First-principles data

* amorphous In-Ga mixed oxide with a molar In-to-Ga ratio of 1:2, Ga atom (bonded to 4 O; 3.22 Å from the defect) at an O vacancy holding two H (charge 0; as two H on metals; the missing O was bonded to 3 Ga; nearest metals Ga at 1.9 Å, Ga at 2.3 Å, Ga at 2.4 Å, Ga at 2.9 Å and Ga at 3.0 Å): DFT (r2SCAN) (remark: such values missed their lab check; a learned potential made the glass; the sign means little, as η is near 1) quadrupole coupling C_Q of ⁷¹Ga -13.8 MHz, field-gradient asymmetry η 0.91